Calculated properties

When a surface Ni atom (bonded to 9 Ni, and to N of the adsorbate; 0.1 Å above the adsorbate-free surface's top heavy atom; one of 3 alike) beside the adsorbed product of the step Ti(NMe2)4 → Ti(NMe2)3* + NMe2* on uncovered (111) face of nickel (coverage 1.20 × 10¹⁴ cm⁻²) is calculated with r2SCAN ΔSCF on r2SCAN+rVV10 geometries (remark: its lab check passed, but had no case like this; its calibration, in a metal, may not carry over; the product may have lower forms; about the mean of a spin-split line), the binding energy of the Ni 2p3/2 photoemission line (zero at the Fermi level, calibrated using one measured line) is 852.22 eV.

We ran PBE0-D3(BJ)/SMD//B3LYP-D4 on the aqueous cleavage of the Ge-Si bond of Ge(OH)3-SiH3 (a cluster model of SiGe) by water (helped by NH3) (3 further explicit waters, etchant at 1 mol/L, associative path) (remark: this method missed its lab check) and found that its free energy of the product complex with respect to the isolated reactants at 25 °C is 20.0 kJ mol⁻¹.

When the band of the antisymmetric Hf-O stretch of OH bonded to two Hf (one mode per cell) at the reacting site after the step O-H* + HfI4 → O-HfI3* + HI on hydroxylated (-111)-oriented monoclinic HfO<sub>2</sub> surface with 2.3 × 10¹⁴ terminal and 2.3 × 10¹⁴ bridging OH per cm² (A<sub>cell</sub> = 1.3 nm²) is calculated with r2SCAN+rVV10 (remark: the product may have lower forms), the average interatomic distance in the bonds that stretch is 2.098 Å and the interatomic force constant along the bond axis, from the Cartesian Hessian is 8.0 eV/Å².

When the reaction Sc-O + HF → Sc-F + H-O of one molecule with one Sc-O bond in amorphous Sc2O3 (at one 2.45 Å bond picked as typical, with the attacked Sc bonded to 7 O, and the leaving O to 5 Sc at angles of 89°, 89°, 92° and 155° to the bond) is calculated with PBE0-D3(BJ) on r2SCAN+rVV10 geometries (remark: the same calculation in r2SCAN+rVV10 missed its lab check on reaction energies; a learned potential made the glass; other bonds change too; the search is unsure in glasses with a metal; the molecule falls apart with no barrier; the attacked bond doesn't fully break), the overall reaction energy from the free gas molecule and guest-free glass to the product (negative if downhill) is 0.09 eV.

When an O vacancy near the interface of amorphous La2O3 on amorphous HfO2 (0.4 Å into the amorphous La2O3 from interface 2, at a site bonded to 1 Hf + 3 La, Fermi level at the VBM of amorphous La2O3, against O2 molecules) is calculated with DFT-r2SCAN (remark: one site in one model; the defect moves or rebonds away from this site; a lower structure may be missing; not checked against measurements), the formation energy of the +2 charge state is 0.95 eV.

When the gas-phase formation of Ta(PH<sub>2</sub>)I<sub>4</sub> and HI from TaI<sub>5</sub> and PH<sub>3</sub> by protonolysis is calculated with ωB97M-V//ωB97X-D3(BJ), the κ<sub>Eck</sub> at 100 °C for the highest-lying TS is 1, the κ<sub>Eck</sub> at 200 °C for the highest-lying TS is 1, the κ<sub>Eck</sub> at 300 °C for the highest-lying TS is 1 and the κ<sub>Eck</sub> at 400 °C for the highest-lying TS is 1.

When hafnium-site tungsten next to an interstitial hydrogen atom in ordered Hf<sub>0.5</sub>Zr<sub>0.5</sub>O<sub>2</sub> (space group Pc) (μ<sub>tot</sub>(q = -1) = 2 μB, μ<sub>tot</sub>(q = -2) = 1 μB, q = -1 in a metastable atomic configuration) is calculated with DFT-r2SCAN (remark: such values missed their lab check), the Franck–Condon energy E<sub>FC</sub> in final charge state -1, from the ground-state geometry of initial charge state -2 is 1.11 eV, the Huang–Rhys factor in charge state -1, starting from the geometry of charge state -2 is 44, the effective phonon energy ħΩ in charge state -1, along the -1/-2 configuration coordinate is 20 meV, the Franck–Condon energy E<sub>FC</sub> in final charge state -2, from the ground-state geometry of initial charge state -1 is 1.04 eV, the Huang–Rhys factor in charge state -2, starting from the geometry of charge state -1 is 36 and the effective phonon energy ħΩ in charge state -2, along the -1/-2 configuration coordinate is 23 meV.

When the etch step (*Ge)GeF3 + H2O(g) → *GeH + GeF3(OH)(g) (H2O breaking the last Ge-Ge back bond) on Ge(111) surface with each topmost Ge atom bonded to one H atom (1.25 nm² slab model) is calculated with RPBE//r2SCAN+rVV10 (remark: r2SCAN+rVV10 missed its lab check on barriers), the activation barrier relative to the adsorbed reactants is 2.11 eV, the transition-state energy relative to the separated reactants is 2.22 eV, the E<sub>a</sub>,rev (from adsorbed products) is 1.55 eV and the overall activation energy (maximum energy rise from any state to any later state, desorption included) is 2.22 eV.

When Ge dangling bond back-bonded to three Ge atoms, plus added OH, near the Al<sub>2</sub>O<sub>3</sub>/Ge(001) interface (in the germanium, 0.3 Å away from interface 1 with Al<sub>2</sub>O<sub>3</sub>, top (001) face) is calculated with DFT-HSE06 (remark: one site in one model; includes a wider rearrangement of the stack; the site was built around H, so may be tight; a lower structure may be missing; the passivant also bonds to other atoms; not checked against measurements), the OH binding energy (positive = bound), free-radical reference, Fermi level at the top of the Ge valence band is 2.31 eV, the energy released on binding a free OH radical, Fermi level at the middle of the Ge band gap is 2.64 eV and the E<sub>bind</sub> (gas-phase OH radical reference, >0 = bound), E<sub>F</sub> = E<sub>CBM</sub> of Ge is 2.98 eV.

We ran DFT-HSE06 on O on C's site next to Ti on Si's site in 4H-SiC (space group P63mc) (4H polytype, charge -1, spin 1/2, on the hexagonal site of C and the quasi-cubic site of Si, about Cs symmetry, nucleus: Si with 4 C at 1.84 to 1.89 Å, 3.32 Å from the atom with the most spin, mean of 2 alike) (remark: the isotropic part lacks core polarization) and found that its smallest-magnitude principal value of the ²⁹Si hyperfine tensor is -15.6 MHz, its intermediate-magnitude principal value of the ²⁹Si hyperfine tensor is -16.2 MHz and its ²⁹Si principal hyperfine coupling constant of largest magnitude is -19.9 MHz.

When one Pb atom on free-standing nanoporous graphene with a F-terminated one-ring pore (6 C atoms removed, 6 rim atoms each bonded to one F) is calculated with r2SCAN+rVV10 (remark: not checked against measurements; a trap on the path costs more to leave), the barrier to cross the sheet from its landing position is 0.76 eV.

We ran r2SCAN+rVV10 on the reaction O-SiH2(NEt2)* + OH → O-SiH2(OH)* + NEt2 (ligand's substitution by a radical; following O-H* + SiH2(NEt2)2 → O-SiH2(NEt2)* + HNEt2; the grafted Si is bonded to one O of the surface) on α-cristobalite SiO2(101) with 4.9 single silanols per nm² (1.63 nm² cell) and found that its zero-point vibrational energy (ZPVE) correction to the reaction energy between separated reactants and separated products is 0.03 eV.

We ran r2SCAN+rVV10 on the removal of one surface atom as SiI4(g) on partially I-substituted Si(110):H (one H per top Si atom, 4.8 H nm⁻² exchanged for I) (A = 1.25 nm² per surface cell) (remark: not checked against measurements; an upper bound) and found that its energy required for removal at the least strongly held site found, any ligands being taken from the surface is 5.85 eV.

We ran r2SCAN+rVV10 on a shorted capacitor of polar (Pca21) Hf0.5Zr0.5O2 (001) between N-ended TiN(111) electrodes (8 cation planes thick, ordered alloy, rock-salt TiN strained to fit the film, abrupt single-domain model, polarization counted from cubic fluorite, with 1/2 O added for each outermost cation at its top interface, polarized toward the top interface) (remark: the same calculation in HSE06 missed its lab check; an electrode reconstructed) and found that its electron barrier height for polarization directed away from the interface is 2.27 eV, its electron Schottky barrier height with polarization pointing toward the interface is 2.68 eV, its φ<sub>Bp</sub> at the interface where P points from the electrode into the film is 2.34 eV and its hole SBH at the interface on the head side of the polarization vector is 1.93 eV.

When the surface reaction of acac ligands with adsorbed H<sub>2</sub>O<sub>2</sub> to adsorbed Hacac and OOH on Pt(111) (Hacac: acetylacetone (enol), acac: acetylacetonate) is calculated with harmonic transition-state theory on r2SCAN+rVV10//rev-vdW-DF2 (remark: the same calculation in rev-vdW-DF2 missed its lab check on barriers), the lg(k<sub>rev</sub>/s⁻¹) at 300 °C, site-normalised, unit coverages is 13.0.

When interstitial W in zinc-blende GaAs (space group F-43m) (charge +1, spin 1/2, about C3v symmetry, nucleus: As with 4 Ga at 2.37 to 2.46 Å, 5.11 Å from the atom with the most spin) is calculated with DD-PBE0 on HSE06 geometries (remark: the isotropic part lacks core polarization), the isotropic part of the ⁷⁵As hyperfine interaction is 63.9 MHz and the b(⁷⁵As) (anisotropic hf term, A∥ = a + 2b) is 14.1 MHz.

We ran RPBE ΔSCF on r2SCAN+rVV10 geometries on an N atom (bonded to 2 C and Ti, and to Mo of the surface; one of 2 alike) of intact adsorbed Ti(NMe2)4 on 0.5 ML O(3-fold hollow)/Mo(110)-(2×1) (coverage 0.89 × 10¹⁴ cm⁻²) (remark: not checked against measurements; at best metastable, as a reacted form is lower) and found that its N 1s binding energy shift with respect to N bound to 2 C and one Ti in gas-phase TDMAT (work function of the adsorbate-free surface added) is 0.00 eV.

When N on O's site next to Na on Zn's site in wurtzite ZnO (space group P63mc) (charge -1, spin 1/2, about C3v symmetry, nucleus: O with 3 Zn at 1.91 to 1.92 Å and 1 Na at 2.17 Å, 3.6 Å from the atom with the most spin, mean of 3 alike) is calculated with DFT-HSE06, the smallest-magnitude principal value of the ¹⁷O hyperfine tensor is 0.11 MHz, the intermediate-magnitude principal value of the ¹⁷O hyperfine tensor is 0.14 MHz, the principal component of A(¹⁷O) with the largest absolute value is -2.34 MHz and the core-polarization contribution to the ¹⁷O isotropic hyperfine coupling constant is 0.51 MHz.

We ran HSE06-D3(BJ)//r2SCAN+rVV10 on the etch step HCl(g) → Cl (on 1 In) + H (on 1 As) (HCl splitting its H-Cl bond, starting over In and As) on InAs(110) (clean surface) (1.57 nm² slab model) (remark: not checked against measurements) and found that its adsorption energy E<sub>ads</sub> before reaction (negative = exothermic) is -0.57 eV, its E<sub>rxn</sub> (product minus isolated reactants) is -1.05 eV and its energy change for the same dissociation from isolated reactants to the lowest-energy product found, in any bonding arrangement is -1.24 eV.

We ran transition-state theory on RPBE with r2SCAN+rVV10's prefactor on a single Mg adatom on Ag(100) (remark: the same calculation in r2SCAN+rVV10 missed its lab check on barriers) and found that its hopping rate per path in the easiest direction at 25 °C is 7.1e+06 s⁻¹, its hopping rate per path in the easiest direction at 100 °C is 1.1e+08 s⁻¹, its hopping rate per path in the easiest direction at 250 °C is 2.3e+09 s⁻¹ and its hopping rate per path in the easiest direction at 400 °C is 1.3e+10 s⁻¹.

When one impact of a neutral 15 eV Ar atom on reconstructed F-terminated amorphous Al<sub>2</sub>O<sub>3</sub> (incident along the surface normal, on a trajectory passing 1.32 Å from the F atom 0.7 Å above the top and 1.45 Å from the Al atom 0.5 Å below the top, substrate at 0 K, at the moment of maximum force on the projectile) is calculated with r2SCAN+rVV10 on r2SCAN geometries (remark: not checked against measurements; one trajectory, not a mean; a learned potential made the glass), the E<sub>pot</sub> relative to the resting slab plus the isolated projectile is 5.27 eV.

When aluminum-site scandium next to interstitial nitrogen in wurtzite aluminum nitride (space group P6<sub>3</sub>mc) (charge +2, spin 1/2, about Cs symmetry, nucleus: Al with 4 N at 1.83 to 1.93 Å, 1.93 Å from the atom with the most spin, mean of 2 alike) is calculated with PBEsol on HSE06 geometries (remark: the isotropic part lacks core polarization), the isotropic ²⁷Al HFCC is 31.5 MHz and the ²⁷Al dipolar hyperfine coupling b (A<sub>∥</sub> = a<sub>iso</sub> + 2b) is 7.58 MHz.

When heavily carbon-doped InAlP<sub>2</sub> (P-4m2) with 12.5% indium-site substitution (1.4×10²¹ cm⁻³) (ordered (non-random) alloy, ordered array of neutral dopants, undoped-host r2SCAN cell, site point group Cs, SOC off) is calculated with LAK on r2SCAN geometries (remark: not checked against measurements; another form is close in energy, and other methods may prefer it), the calculated mean energy of the lowest majority-channel dopant-induced gap band relative to the valence-band maximum is 0.43 eV, the calculated lower band edge of the lowest impurity band in the majority-spin channel inside the gap, above the valence-band top is 0.27 eV, the calculated E<sub>top</sub> − E<sub>VBM</sub> of the lowest majority-spin in-gap impurity band is 0.56 eV, the lowest in-gap impurity-band filling (majority spin) is 100 %, the percentage of the lowest majority-spin impurity band in the gap residing on C is 30 % and the weight on atoms neighboring C of the lowest majority-spin impurity band in the band gap is 35 %.

We ran LAK on r2SCAN geometries on an O atom (bonded to 1 In and 2 Ga; 2.52 Å from the defect) at an O vacancy holding two H (charge +2; as one H on metal and a hydroxyl; the missing O was bonded to 1 In and 2 Ga; nearest metals Ga at 2.0 Å, Ga at 2.1 Å, In at 2.4 Å, In at 3.0 Å and Ga at 3.7 Å) in amorphous oxide of In and Ga in the atomic ratio 2:1 (remark: such values missed their lab check; a learned potential made the glass) and found that its electric quadrupole coupling constant C_Q of the O-17 nucleus is 4.70 MHz.